| Compound | Symmetry | Case | Method | Remark | ¹⁷O HFC principal value Aii (lowest in magnitude) [MHz] | ¹⁷O principal hyperfine coupling constant (middle by magnitude) [MHz] | Principal component of A(¹⁷O) with the largest absolute value [MHz] | A_iso^core(¹⁷O) [MHz] |
|---|---|---|---|---|---|---|---|---|
| monoclinic hafnium dioxide | - | copper on the hafnium site (CuHf), charge -2, spin 1/2, about C1 symmetry, nucleus: O with 4 Hf at 2.12 to 2.25 Å, 4.4 Å from the atom with the most spin | HSE06 | - | -1.45 | -1.47 | -4.08 | 0.60 |
| alpha-quartz silicon dioxide | P3₂21, #154 | carbon–carbon defect pair (CO–CSi), charge +1, spin 1/2, about C1 symmetry, nucleus: O with 1 C at 1.28 Å and 1 Si at 1.70 Å, 2.31 Å from the atom with the most spin | HSE06 | - | -14.0 | -15.5 | -42.6 | 6.95 |
| monoclinic indium gallium zinc oxide | P2/m, #10 | magnesium–zinc defect pair (MgZn–ZnGa), Ga and Zn ordered in rows, charge 0, spin 1/2, about C1 symmetry, nucleus: O with 3 Zn at 1.98 to 1.99 Å and 1 Ga at 2.00 Å, 2.63 Å from the atom with the most spin | HSE06 | - | 4.23 | 4.26 | -35.4 | 11.2 |
| monoclinic gallia | - | vacant gallium site (VGa), charge +1, spin 1, on the Ga site with 4 O at a mean 1.84 Å, about C1 symmetry, nucleus: O with 2 Ga at 1.97 to 1.99 Å, with the most spin | HSE06 | a lower, rearranged state exists; the state is in doubt | 44.3 | 45.5 | -159 | 58.2 |
| theta-Al2O3 | C2/m | interstitial H, charge 0, spin 1/2, about Cs symmetry, nucleus: O with 1 H at 1.52 Å and 3 Al at 1.78 to 1.92 Å, 1.52 Å from the atom with the most spin | HSE06 | this charge is never the stable one | -105 | -105 | -200 | 25.0 |
| wurtzite ZnO | P63mc | Mg on Zn's site next to a vacancy of Zn, charge +1, spin 3/2, about Cs symmetry, nucleus: O with 2 Zn at 1.91 Å and 1 Mg at 1.92 Å, 3.44 Å from the atom with the most spin | HSE06 | - | -0.56 | -0.70 | -19.3 | 6.08 |
| bixbyite In2O3 | Ia-3 | Mg on In's site next to a vacancy of O, charge +2, spin 1/2, on the In site with 6 O at a mean 2.19 Å, about C1 symmetry, nucleus: O with 1 Mg at 2.03 Å and 2 In at 2.26 to 2.27 Å, with the most spin | HSE06 | - | 42.1 | 44.1 | -247 | 84.2 |
| anatase (titania) | - | vacant titanium site (VTi), charge 0, spin 1, about C1 symmetry, nucleus: O with 2 Ti at 1.80 to 1.82 Å, 3.25 Å from the atom with the most spin | HSE06 | the state is in doubt | -2.58 | -2.61 | -6.52 | 0.85 |